At the DFT (r2SCAN) level, a (010)-oriented surface of BaF3 (Pmmn, No. 59) (top layer F, then BaF, from the bulk band edges) shows an ionization potential of 8.14 eV.
At the DFT (r2SCAN) level, the (103) surface of La2O2Te (I4/mmm) (ending in O over La2Te) shows a filled surface states above valence top of 0.58 eV and a tensile surface stress averaged over directions of 1.4 N/m.
At the DFT (r2SCAN) level, the (010) surface of Pr2Tl (Pmmn) (ending in Pr over Pr2Tl2) shows an outer atoms move out from slab middle (Pr) of -0.09 Å.
At the hybrid DFT (HSE06) level, interstitial Cu in Ag2O3 (Fdd2) shows a transition level above valence band (+2/+1) of 0.76 eV and a transition level below conduction band (+2/+1) of 0.99 eV.
At the DFT (r2SCAN) level, a disordered solid solution of GaAs0.073N0.927 (F-43m, No. 216) shows a mixing energy of 93.2 meV/atom, an interaction parameter of 2.763 eV per shared site, a density of 6.10 g/cm³ and a volume above Vegard's law of -0.2 %.
At the DFT (r2SCAN) level, a (112)-oriented surface of Sr2Au3InGe4 (P-4m2, No. 115) (top layer Au, then Ge) shows a work function of 3.94 eV.
According to r2SCAN+rVV10 with HSE06 band edges, a Zn interstitial (Zn_i) in ZnTe (P63mc, No. 186) (in the growth that favours it most) (remark: further charges may be stable) has a formation energy with Fermi level at valence band top (charge +2) of 0.18 eV, a formation energy with Fermi level at valence band top (charge +1) of 1.02 eV and a formation energy with Fermi level at valence band top (charge 0) of 2.04 eV.
According to r2SCAN with HSE06 band edges, a Mn interstitial (Mn_i) in zincblende GaAs (remark: further charges may be stable) has a unpaired electrons (charge +2) of 5 and a unpaired electrons (charge +1) of 4.
According to DFT (r2SCAN), a (110)-oriented surface of Ca2Pd2Ga (C2/c, No. 15) (top layer Ca, then Pd) has a tensile surface stress averaged over directions of 1.1 N/m.
At the r2SCAN+rVV10 level, a disordered solid solution of Zn0.886Hg0.114Te (F-43m, No. 216) shows a mean nearest neighbour distances (Hg–Te) of 2.80 Å and a mean nearest neighbour distances (Zn–Te) of 2.64 Å.
According to r2SCAN with HSE06 band edges, B on Si's site in anorthite (CaAl2Si2O8) (P-1) (site 2i at 0.4 0.76 0.45) (remark: further charges may be stable) has a unpaired electrons (charge 0) of 1 and a unpaired electrons (charge -1) of 0.00.
At the DFT (r2SCAN) level, a (010)-oriented surface of CaPdIn4 (Cmcm, No. 63) (top layer In, then Ca) shows a work function of 3.92 eV.
At the DFT (r2SCAN) level, a (010)-oriented surface of Ba5Nb2O10 (Cmc21, No. 36) (top layer O, then 2 Ba and O) shows a filled surface states above valence top of 0.20 eV, an empty surface states below conduction bottom of 0.20 eV and a tensile surface stress averaged over directions of 0.9 N/m.
At the r2SCAN+rVV10 level, a (01-12)-oriented surface of Cs3Tl2Cl9 (R-3c, No. 167) (top layer half a layer of Cl, then Cs, from the bulk band edges) shows an ionization potential of 7.51 eV.
According to r2SCAN with HSE06 band edges, N at the O position (NO) in ZnWO4 (P2/c, No. 13) (site 4g at 0.24 0.12 0.6) (remark: further charges may be stable) has a zero phonon line (electron capture at charge 0) of 2.69 eV, a relaxation energy (electron capture at charge 0) of 1.00 eV, a mean phonon energy (electron capture at charge 0) of 71 meV, a lower bound on the Huang Rhys factor (electron capture at charge 0) of 14.1, a classical barrier to nonradiative capture (electron capture at charge 0) of 0.70 eV and an emission peak if radiative (electron capture at charge 0) of 1.68 eV.
At the r2SCAN+rVV10 with HSE06 band edges level, a H-site vacancy (VH) in AgC3N2H6S (P-1, No. 2) (site 2i at 0.4 0.34 0.5) (remark: further charges may be stable) shows a unpaired electrons (charge +1) of 0.00, a unpaired electrons (charge 0) of 1 and a unpaired electrons (charge -1) of 0.00.
At the hybrid DFT (HSE06) level, Si at the Ga position (SiGa) in zincblende GaSb (remark: further charges may be stable) shows a transition level above valence band (+1/0) of 0.87 eV and a transition level below conduction band (+1/0) of 0.00 eV.
At the r2SCAN+rVV10 with HSE06 band edges level, Li at the Ca position (LiCa) in CaB5O8(OH)·H2O (P21/c, No. 14) (remark: further charges may be stable) shows a transition level above valence band (0/-1) of 2.00 eV and a transition level below conduction band (0/-1) of 5.33 eV.
At the r2SCAN+U level, a (100)-oriented surface of CaMo2O4 (Fd-3m, No. 227) (top layer half a layer of Mo, then 2 O, from the bulk band edges) shows an ionization potential of 4.11 eV.
At the DFT (r2SCAN) level, a (100)-oriented surface of GaVO4 (C2/m, No. 12) (top layer O, then V) shows a surface energy of 0.77 J/m².
At the r2SCAN with HSE06 band edges level, an Ag-site vacancy (VAg) in delafossite AgScO2 (R-3m, No. 166) shows a transition level above valence band (0/-1) of 0.07 eV and a transition level below conduction band (0/-1) of 3.44 eV.
At the DFT (r2SCAN) level, Sn at the In position complexed with W at the In position (SnIn–WIn) in bixbyite In2O3 shows a transition level above valence band (+4/+3) of 1.50 eV.
At the DFT (r2SCAN) level, a (101)-oriented surface of Ba2Mn3Sb2O2 (I4/mmm, No. 139) (top layer half a layer of MnO, then Sb) shows a surface energy of 0.82 J/m².
At the r2SCAN with HSE06 band edges level, C at the As position (CAs) in ordered ZnSnAs0.5P1.5 (C2, No. 5) (in the growth that favours it most) shows a formation energy with Fermi level at valence band top (charge 0) of 3.01 eV and a formation energy with Fermi level at valence band top (charge -1) of 3.03 eV.